First-principles data

## TiAl (101) (P4/mmm) on top of WTe$_{2}$ (001) (Pmn2$_{1}$)
r2SCAN+rVV10 results
work per unit area to separate the interface into two free surfaces: 0.967 J/m2
shortest nearest-neighbour distance across the interface: 2.68 angstrom
work function difference (TiAl minus WTe$_{2}$): -0.279 eV

## Au (100) (Fm$\bar{3}$m) on top of LaOBr (001) (P4/nmm)
r2SCAN+rVV10 results
remark: this method failed a lab check: work of separation
work per unit area to separate the interface into two free surfaces: 0.417 J/m2

## BaS (100) (Fm$\bar{3}$m) on top of GeS (100) (Pnma)
r2SCAN+rVV10 results
work per unit area to separate the interface into two free surfaces: 0.555 J/m2
shortest nearest-neighbour distance across the interface: 2.59 angstrom
interface dipole potential: -1.24 eV

## Ag (100) (Fm$\bar{3}$m) on top of IrP$_{3}$ (100) (Im$\bar{3}$)
r2SCAN+rVV10 results
remark: this method failed a lab check: work of separation
work per unit area to separate the interface into two free surfaces: 1.65 J/m2